First-principles data

Task: estimate the DFT-PBEsol result for Ru substituting for Co in Ti2CoAl3 (P63/mmc) (25% Ru).
Answer: electronic density of states near the Fermi level (within about 0.4 eV) 0.973 states/eV per atom, DOS spin polarization near E_F 3.15 %, total spin moment per cell 5.578 μB and largest on-site spin moment 0.531 μB

Task: estimate the DFT-HSE06 result for silver indium diselenide (R3̄m).
Answer: electronic density of states near the Fermi level (within about 0.4 eV) 0.243 states/eV per atom

Task: estimate the DFT-r2SCAN result for a Bi atom occupying a Ge lattice site (Bi_Ge) in zirconium gold germanide Zr₄AuGe (P4/mcc) (1 out of 4).
Answer: electronic density of states near the Fermi level (within about 0.4 eV) 0.835 states/eV per atom

Task: estimate the DFT-HSE06 result for Ca₅Ge₃H (I4/mcm).
Answer: electronic density of states near the Fermi level (within about 0.4 eV) 0.415 states/eV per atom

Q: What does DFT-r2SCAN give for Li substituting for V in B2 VRu (Pm-3m) (1 in 16)?
A: The electronic density of states near the Fermi level (within about 0.4 eV) is 1.222 states/eV per atom.

Q: What does DFT-PBEsol give for a Cu atom occupying a Mn lattice site (Cu_Mn) in Mn₂Co₅Ni intermetallic (Cmmm) (1 out of 8) (remark: doubtful)?
A: The electronic density of states near the Fermi level (within about 0.4 eV) is 1.327 states/eV per atom, the DOS spin polarization near E_F is -46.30 %, the total spin moment per cell is 0.490 μB and the largest on-site spin moment is 2.519 μB.

Q: What does r²SCAN-L give for an Y atom occupying a W lattice site (Y_W) in WAl₅ intermetallic (P6₃22) (1 out of 8)?
A: The electronic density of states near the Fermi level (within about 0.4 eV) is 0.265 states/eV per atom.

When MnGaGe (P4/nmm) is measured, the ordered moment is 1.66 μB (Cu2Sb type, for Mn, M(I) site).
Task: estimate the BEEF-vdW result for the manganese gallium germanide MnGaGe (P4/nmm).
Answer: electronic density of states near the Fermi level (within about 0.4 eV) 0.547 states/eV per atom, DOS spin polarization near E_F 8.22 % and largest on-site spin moment 2.428 μB

Q: What does DFT-r2SCAN give for ordered W₀.₆Mo₀.₄Ge₀.₄Si₁.₆ (C2/m)?
A: The electronic density of states near the Fermi level (within about 0.4 eV) is 0.111 states/eV per atom.

Q: What does DFT-r2SCAN give for neutral interstitial Se (Seᵢ) in La₃GeSe₂ (Immm) (supercell size: 30 atoms)?
A: The electronic density of states near the Fermi level (within about 0.4 eV) is 0.335 states/eV per atom.

Q: What does HISS give for an Al atom occupying a Zn lattice site (Al_Zn) in Sc₃Co₂Zn₃ intermetallic (P31m) (1 out of 9) (remark: doubtful: it relaxed to a cell whose proportions differ from the given one's by over 8%)?
A: The electronic density of states near the Fermi level (within about 0.4 eV) is 0.426 states/eV per atom.

Task: estimate the rVV10 result for a neutral Pt vacancy (V_Pt) (site 1 of 4) in ordered PtS₀.₂₅Se₁.₂₅Te₀.₅ (P1) (supercell size: 24 atoms).
Answer: electronic density of states near the Fermi level (within about 0.4 eV) 0.394 states/eV per atom

Task: estimate the DFT-HSE06 result for neutral Sr on the Ba site (Sr_Ba) (next to 4 Ba and 4 Sr) in Ba₅Sr₄ intermetallic (I4/mmm) (supercell size: 27 atoms).
Answer: electronic density of states near the Fermi level (within about 0.4 eV) 1.247 states/eV per atom

Task: estimate the DFT-PBEsol result for S substituting for Cl in Rb2NbCl6 (Fm-3m) (1 in 24).
Answer: electronic density of states near the Fermi level (within about 0.4 eV) 0.671 states/eV per atom

Task: estimate the DFT-PBEsol result for V substituting for Nb in PbNbF6 (Fm-3m) (1 in 4).
Answer: electronic density of states near the Fermi level (within about 0.4 eV) 0.532 states/eV per atom, DOS spin polarization near E_F 82.10 %, total spin moment per cell 4 μB and largest on-site spin moment 1.398 μB

Task: estimate the optB88-vdW result for a W atom occupying a Mo lattice site (W_Mo) in MoCuAl₄ intermetallic (P4/mmm) (1 out of 4).
Answer: electronic density of states near the Fermi level (within about 0.4 eV) 0.502 states/eV per atom